Computed values

We ran r²SCAN+rVV10 on In/Ru(0001) (single adatom, 1 ML H in fcc hollows) (remark: this method missed its lab check on metal adatoms) and found that its adsorption energy referenced to the isolated gas-phase atom (negative if bound) is -2.562 eV.
We ran HSE06+D3(BJ)//r²SCAN+rVV10 on a single Ag adatom on monolayer h-BN under 1.5% of biaxial tension (remark: the same calculation in r2SCAN+rVV10 missed its lab check on metal adatoms) and found that its adsorption energy referenced to the isolated gas-phase atom (negative if bound) is -0.231 eV.
When a single Ge adatom on bare NiAl(110) is calculated with rev-vdW-DF2 (remark: not checked against measurements), the adsorption energy referenced to the isolated gas-phase atom (negative if bound) is -3.956 eV.
We ran PBEsol on a single Ga adatom on bare AlN(10-10) (remark: the same calculation in r2SCAN+rVV10 missed its lab check on metal adatoms) and found that its adsorption energy referenced to the isolated gas-phase atom (negative if bound) is -2.290 eV.
We ran PBEsol on a single Si adatom on monolayer MoTe2 (remark: not checked against measurements; functionals disagree on its spin) and found that its adsorption energy referenced to the isolated gas-phase atom (negative if bound) is -1.640 eV.
We ran r²SCAN+rVV10 on Cr/InAs(110) (single adatom, bare surface) (remark: this method missed its lab check on metal adatoms; the adatom is metastable, as it's lower once it enters or rearranges the surface; it lies within the top layers, so is no ordinary adatom) and found that its adsorption energy referenced to the isolated gas-phase atom (negative if bound) is -2.194 eV.
We ran RPBE on a silicon adatom on tantalum (100) (remark: not checked against measurements) and found that its adsorption energy referenced to the isolated gas-phase atom (negative if bound) is -6.226 eV.
When a tantalum adatom on iridium (110) is calculated with r²SCAN+rVV10 (remark: this method missed its lab check on metal adatoms; the program warned about an electronic state; the slab's magnetism may be an artefact), the adsorption energy referenced to the isolated gas-phase atom (negative if bound) is -9.363 eV.
We ran PBEsol on one Pb atom adsorbed on Si(111) with each topmost Si atom capped by a single F (remark: the same calculation in r2SCAN+rVV10 missed its lab check on metal adatoms; the adatom is metastable, as it's lower once it enters or rearranges the surface; an idealized termination) and found that its adsorption energy referenced to the isolated gas-phase atom (negative if bound) is -1.342 eV.
When Mn/Ag(111) (single adatom, 1.5% biaxial tensile strain) is calculated with PBEsol (remark: the same calculation in r2SCAN+rVV10 missed its lab check on metal adatoms), the adsorption energy referenced to the isolated gas-phase atom (negative if bound) is -2.307 eV.
We ran r²SCAN+rVV10 on a single Al adatom on single-layer WS2 with its in-plane lattice constant expanded by 3% in both directions (remark: this method missed its lab check on metal adatoms; may depend on the cell and k-mesh) and found that its adsorption energy referenced to the isolated gas-phase atom (negative if bound) is -1.467 eV.
We ran RPBE on Al/TiC(100) (single adatom, bare surface) (remark: the same calculation in r2SCAN+rVV10 missed its lab check on metal adatoms) and found that its adsorption energy referenced to the isolated gas-phase atom (negative if bound) is -2.330 eV.
When W/Au(111) (single adatom, 1.5% biaxial tensile strain) is calculated with RPBE (remark: the same calculation in r2SCAN+rVV10 missed its lab check on metal adatoms; the adatom is metastable, as it's lower once it enters or rearranges the surface), the adsorption energy referenced to the isolated gas-phase atom (negative if bound) is -2.811 eV.
When a single Co adatom on Cu(111) with a quarter monolayer of I is calculated with RPBE (remark: the same calculation in r2SCAN+rVV10 missed its lab check on metal adatoms; the added element's arrangement is assumed), the adsorption energy referenced to the isolated gas-phase atom (negative if bound) is -3.026 eV.
When Ga_1 on monolayer WSe2 is calculated with HSE06+D3(BJ)//r²SCAN+rVV10 (remark: the same calculation in r2SCAN+rVV10 missed its lab check on metal adatoms), the adsorption energy referenced to the isolated gas-phase atom (negative if bound) is -1.074 eV.
When a sulfur adatom on niobium (110) is calculated with PBEsol (remark: not checked against measurements), the adsorption energy referenced to the isolated gas-phase atom (negative if bound) is -6.867 eV.